Simulation summary

compound & space group & system & method & remark & result \\
\hline
Au3Ga3Bi2 & Pmm2 & - & PET-OMAD-S (machine-learned potential) & - & heat of formation 0.01 eV/atom \\
PbSnBr4 & R-3m & - & rev-vdW-DF2 & doubtful & hole eff. mass (directional harmonic avg.) 2.934 m_0 \\
ordered TaAs$_{1.5}$P$_{0.5}$ & Cm & - & PET-OMat-S (machine-learned potential) & without LO-TO splitting & highest Γ-point phonon frequency 319 cm⁻¹ \\
MgZnO2 & P3m1 & +2% biaxial strain in the (0001) plane & CHGNet 0.3.0 (machine-learned potential) & - & strain energy 4.215 meV/atom; average in-plane normal stress (+ tensile, − compressive) 2.431 GPa \\
Ga4Al4NP7 & Cm & - & DFT (PBE) & - & heat of formation -0.47 eV/atom \\
SmPtSi3 & I4mm & -0.5% biaxial strain in the (001) plane & DFT (PBE) & - & strain along the (001) plane normal 0.445 % \\
YSc$_{2}$InN$_{4}$ (yttrium scandium indium nitride) & I4/mmm & - & LAK & - & calculated energy gap 1.21 eV \\
In5PAs2Sb2 & Imm2 & - & DFT (PBE) & - & calculated energy gap 0.00 eV \\